Calculated properties

Pb3GeO5 in P21 / r²SCAN / modulus of rigidity (G): 25 GPa / Young's modulus (Y): 59 GPa